ordered W0.5Mo0.5O3 (No. 11), -1.5% biaxial strain parallel to (001) by DFT (PBEsol) -> lattice constant a 3.904 Å, lattice constant b 5.223 Å, lattice constant c 10.74 Å, density 5.697 g/cm³, mean distance to the nearest neighbour 1.817 Å, shortest distance from O to its first shell of neighbours 1.720 Å